* Fe1 Pt2 Sb1 (I4/mmm): r2SCAN formation enthalpy -0.1 eV per atom
* La1 Se3 Y1 (Fdd2): PET-OMAD-S (machine-learned potential) formation enthalpy -1.8 eV per atom
* La2 Pt1 S1 (R-3m): rev-vdW-DF2 formation enthalpy -1.6 eV per atom
* Si1 Ti1 Zr1 (P-62m): mBEEF formation enthalpy -0.8 eV per atom
* Mg1 Pb1 Sn2 Te4 (P2/m): BEEF-vdW formation enthalpy -0.4 eV per atom
* Au1 Nb1 (Cmme): r2SCAN formation enthalpy -0.1 eV per atom
* Mg4Bi2O (I4/mmm): MACE-MPA-0 (machine-learned potential) formation enthalpy -0.9 eV per atom
* In1 Na1 P2 S3 Se3 (P1): r2SCAN+D3(BJ) formation enthalpy -0.6 eV per atom
* In2P2S2Te3Se3 (P1): r2SCAN+D4 (remark: doubtful: it includes the strain energy of another functional's geometry) formation enthalpy -0.3 eV per atom
* La1 N6 Te2 Y1 (Amm2): r2SCAN+rVV10 (remark: doubtful: it includes the strain energy of another functional's geometry) formation enthalpy -0.2 eV per atom
* BeZn3S4 (P-43m): WC (remark: doubtful: it includes the strain energy of another functional's geometry) formation enthalpy -0.9 eV per atom
* Rh1 W1 (P4/mmm): PET-OMAD-S (machine-learned potential) formation enthalpy -0.2 eV per atom
* Cd2 S1 Se2 Te1 Zn2 (P1): GAM (remark: doubtful: it includes the strain energy of another functional's geometry) formation enthalpy -0.4 eV per atom
* Li1 S2 Y1 (P-3m1): SOGGA formation enthalpy -1.8 eV per atom
* Ag2 Pb1 Te4 Zn1 (I-4): r2SCAN+SOC (remark: doubtful: it includes the strain energy of another functional's geometry) formation enthalpy -0.2 eV per atom
* Cd1 F6 Tl2 Zn1 (Fm-3m): r2SCAN formation enthalpy -2.3 eV per atom
* Al3 As2 Ga4 N5 (Cm): HSE06 (remark: doubtful: it includes the strain energy of another functional's geometry) formation enthalpy -0.5 eV per atom
* Al5N2PAs2 (R3m): r2SCAN formation enthalpy -0.6 eV per atom
* CsC8 (P6/mmm): PBEsol formation enthalpy -0.1 eV per atom [observed: CsC8 (phase not stated): formation enthalpy -20.2 kcal/mol (298 K)]
* Mg1 Sc1 Zr2 (Pmm2): SCAN (remark: doubtful: it includes the strain energy of another functional's geometry) formation enthalpy 0.0 eV per atom
* F1 Na2 Rb1 Te1 (P4/mmm): SevenNet-0 (machine-learned potential) formation enthalpy -1.6 eV per atom
* Al2 Ta1 Ti1 (P2/m): PBEsol formation enthalpy -0.1 eV per atom
* Ca1 S3 (Aea2): PBEsol formation enthalpy -1.0 eV per atom
* Nb1 Pd2 (Immm): rev-vdW-DF2 formation enthalpy -0.4 eV per atom
* Hf1 Ru1 Y4 (P4/mmm): TM formation enthalpy 0.0 eV per atom
* cubic BaF2, started as fluorite: RPA@r2SCAN formation enthalpy -4.1 eV per atom [observed: formation enthalpy -1200 kJ/mol (298 K)]
* Cd1 Hg1 Te3 Zn1 (Imm2): PET-OMAD-S (machine-learned potential) formation enthalpy -0.3 eV per atom
* Ba2Mn2FeCoP4 (C222): r2SCAN+rVV10 (remark: doubtful: a missing or small moment may come from starting with too little spin, or none) formation enthalpy -0.8 eV per atom
* Mo3 N2 (R-3m): RPA@r2SCAN formation enthalpy -0.4 eV per atom
* O4 Sn1 Ti1 (I-4m2): RPA@r2SCAN formation enthalpy -2.5 eV per atom
* As1 Cu5 Y1 (P4/mmm): MACE-MPA-0 (machine-learned potential) formation enthalpy 0.1 eV per atom
* Ni2 Zr1 (Fd-3m): HSE06 (remark: doubtful: it includes the strain energy of another functional's geometry) formation enthalpy -0.3 eV per atom